CH3C(CH2)OH adsorbed on the Co/Si-terminated CoSi2(110) surface by RPBE//rev-vdW-DF2 (remark: the same calculation in rev-vdW-DF2 missed its lab check) → adsorption energy (negative if bound) -0.32 eV, formation energy (against CH4(g), H2O(g) and H2(g)) 3.40 eV
HCN on the (110) surface of tungsten by r²SCAN+rVV10//rev-vdW-DF2 (remark: the same calculation in rev-vdW-DF2 missed its lab check) → adsorption energy (negative if bound) -4.06 eV, formation energy (against CH4(g), NH3(g) and H2(g)) -0.47 eV
HBr adsorbed on Si(100)-(2×1), with one Cl on each dimer atom, coverage 0.85 per nm², intact by rev-vdW-DF2//r²SCAN+rVV10 (remark: not checked against measurements) → adsorption energy (negative if bound) -0.14 eV
bare m-ZrO2(-111) with adsorbed SiH4, non-dissociative adsorption, θ = 0.75 nm⁻² by RPA@PBEsol//r²SCAN+rVV10 (remark: not checked against measurements; at best metastable, as a reacted form is lower in r2SCAN+rVV10) → adsorption energy (negative if bound) -0.44 eV
Hf(NMe2)4 adsorbed on Ge(100)-(2×1), with one Cl on each dimer atom, coverage 0.78 per nm², intact by r²SCAN+rVV10 (remark: not checked against measurements; the gap nearly closes, so it's sensitive to the cell and method; at best metastable, as a reacted form is lower in r2SCAN+rVV10) → adsorption energy (negative if bound) -0.65 eV
AlEt3 adsorbed on TiN(111), with a full layer of NH in the places of the next N, coverage 1.08 per nm², intact by vdW-DF2 (remark: not checked against measurements; an idealized termination; counts from the monomer, though the vapour can be largely dimers) → adsorption energy (negative if bound) -0.57 eV
adsorbed RhCl3 on the Si-terminated (011) surface of MnP-type RhSi (axis convention b < a < c) by r²SCAN+rVV10//rev-vdW-DF2 (remark: the same calculation in rev-vdW-DF2 missed its lab check; some starts fell apart, so it may be short-lived) → adsorption energy (negative if bound) -4.97 eV, formation energy (against Rh(s), HCl(g) and H2(g)) -2.36 eV
surface-bound cyclohexa-1,3-diene on the (111) facet of Ir, chd: 1,3-cyclohexadiene by r²SCAN+rVV10//rev-vdW-DF2 (remark: the same calculation in rev-vdW-DF2 missed its lab check) → adsorption energy (negative if bound) -2.96 eV, formation energy (against CH4(g) and H2(g)) 4.43 eV
C6H6 on the Si-precovered (16.9 atoms nm⁻²), Si-terminated tetragonal MoSi2(112) surface, lateral cell area: 1.24 nm² by optB88-vdW//rev-vdW-DF2 (remark: the same calculation in rev-vdW-DF2 missed its lab check on clean surfaces; the surface itself rearranges; the layer rearranges into a lower form than its reference; the layer has a lower arrangement that the search missed) → adsorption energy (negative if bound) -0.84 eV, change in adsorption energy from the clean surface (positive if weaker) 0.03 eV
SiCl3I adsorbed on Si-terminated NiSi2(111) by r²SCAN+rVV10//rev-vdW-DF2 (remark: the same calculation in rev-vdW-DF2 missed its lab check) → adsorption energy (negative if bound) -0.51 eV, formation energy (against HCl(g), SiH4(g), HI(g) and H2(g)) -3.65 eV
EtOH adsorbed on GaN(0001), with NH2 on three in four of the top Ga atoms and NH3 on the rest, non-dissociative adsorption, θ = 0.95 nm⁻² by rev-vdW-DF2//r²SCAN+rVV10 (remark: not checked against measurements; the slab has an unscreened polarization field) → adsorption energy (negative if bound) -0.40 eV
NEt3 adsorbed on α-cristobalite SiO2(101) with 2.4 OSiMe3 and 2.4 OH per nm², non-dissociative adsorption, θ = 0.61 nm⁻² by rev-vdW-DF2//r²SCAN+rVV10 (remark: not checked against measurements; distant slab atoms move, so it may depend on the cell's size; one of several forms of this termination) → adsorption energy (negative if bound) -0.49 eV
aniline adsorbed on a free monolayer of WSe2, non-dissociative adsorption, θ = 0.66 nm⁻² by ωB97M-V//r²SCAN+rVV10 (remark: not checked against measurements) → adsorption energy (negative if bound) -0.74 eV
atomic H adsorbed on bare AlN(10-10), coverage 1.08 per nm² by RPBE-D3//r²SCAN+rVV10 (remark: not checked against measurements) → adsorption energy (negative if bound) -2.48 eV, adsorption energy (against half a free H2 molecule) -0.20 eV
HCHO adsorbed on the hydroxylated α-Al2O3 (0001) surface (15.3 bridging OH nm⁻²), non-dissociative adsorption, θ = 0.73 nm⁻² by rev-vdW-DF2//r²SCAN+rVV10 (remark: not checked against measurements) → adsorption energy (negative if bound) -0.47 eV
GaMe3 adsorbed on aminated monoclinic HfO2(001), with 3.8 bridging NH2 and 3.8 bridging OH per nm², non-dissociative adsorption, θ = 0.95 nm⁻² by rev-vdW-DF2//r²SCAN+rVV10 (remark: not checked against measurements; the surface is metastable, as it has a lower form) → adsorption energy (negative if bound) -0.80 eV
Al(N(CH3)2)2I on Al-terminated Al3Ta(110) by RPBE//rev-vdW-DF2 (remark: the same calculation in rev-vdW-DF2 missed its lab check) → adsorption energy (negative if bound) -1.57 eV, formation energy (against Al(s), CH4(g), NH3(g), HI(g) and H2(g)) 1.73 eV
TaCl5 on fluorinated wurtzite ZnO(10-10) with 11.9 F/nm², non-dissociative adsorption, θ = 0.75 nm⁻² by r²SCAN+rVV10 (remark: not checked against measurements; the surface is metastable, as it has a lower form; at best metastable, as a reacted form is lower in r2SCAN+rVV10; a bond of the surface opens) → adsorption energy (negative if bound) -1.67 eV
CH3Cl adsorbed on Rh(211) by optB88-vdW//rev-vdW-DF2 (remark: the same calculation in rev-vdW-DF2 missed its lab check) → adsorption energy (negative if bound) -0.87 eV, formation energy (against CH4(g), HCl(g) and H2(g)) -0.05 eV
SiMe4 adsorbed on bare NiSi(010), in the setting Pnma, whose b is the shortest axis, non-dissociative adsorption, θ = 0.89 nm⁻² by vdW-DF2 (remark: not checked against measurements; the thin slab distorts; the surface is metastable, as it has a lower form) → adsorption energy (negative if bound) -0.34 eV
tricarbonyl(1,3-cyclohexadiene)ruthenium adsorbed on hydroxylated anatase TiO2(001), with 4.7 terminal OH per nm², non-dissociative adsorption, θ = 0.78 nm⁻² by HSE06-D3//r²SCAN+rVV10 (remark: not checked against measurements; the real surface's reconstruction is left out) → adsorption energy (negative if bound) -0.94 eV
SiCl2 adsorbed on the clean Ru(0001) surface, non-dissociative adsorption, θ = 0.99 nm⁻² by vdW-DF2 (remark: the same calculation in r2SCAN+rVV10 missed its lab check; at best metastable, as a reacted form is lower in r2SCAN+rVV10) → adsorption energy (negative if bound) -2.36 eV
HCN/β-Mo2N(001) (mixed Mo/N termination) by r²SCAN+rVV10//rev-vdW-DF2 (remark: the same calculation in rev-vdW-DF2 missed its lab check) → adsorption energy (negative if bound) -2.56 eV, formation energy (against CH4(g), NH3(g) and H2(g)) 1.03 eV
RuO4 on non-crystalline Si3N4 with surface densities of 4.3 NH2 and 4.3 NH per nm², non-dissociative adsorption, θ = 0.86 nm⁻² by HSE06-D3//r²SCAN+rVV10 (remark: not checked against measurements; one small patch, and a learned potential made the glass; the surface is metastable, as it has a lower form; a bond of the surface opens) → adsorption energy (negative if bound) -1.80 eV
RuCpEt(CO)2 adsorbed on bare Co(0001), non-dissociative adsorption, θ = 0.68 nm⁻² by rev-vdW-DF2 (remark: the same calculation in r2SCAN+rVV10 missed its lab check) → adsorption energy (negative if bound) -2.09 eV
iPr-dad adsorbed on Ni-terminated δ-Ni2Si(100) (axes b < a < c), iPr-dad: 1,4-diisopropyl-1,4-diazabutadiene by optB88-vdW//rev-vdW-DF2 (remark: the same calculation in rev-vdW-DF2 missed its lab check) → adsorption energy (negative if bound) -2.63 eV, formation energy (against CH4(g), NH3(g) and H2(g)) 5.55 eV
iPrOH adsorbed on hydroxylated hexagonal La2O3(0001), with 10.0 OH per nm², coverage 0.83 per nm², intact by ωB97M-V//r²SCAN+rVV10 (remark: not checked against measurements; one of several forms of this termination; the surface is metastable, as it has a lower form) → adsorption energy (negative if bound) -1.12 eV
Al(N(CH3)2)F2(ads) on Al3Ti(110) with outermost Al layer by optB88-vdW//rev-vdW-DF2 (remark: the same calculation in rev-vdW-DF2 missed its lab check) → adsorption energy (negative if bound) -2.52 eV, formation energy (against Al(s), CH4(g), NH3(g), HF(g) and H2(g)) -3.85 eV